[HSE03] ordered Hf₀.₅Ti₀.₅Zr₂Si₂ (space group P4/m), +1% biaxial strain parallel to (001): calculated bandgap energy = 0.0 eV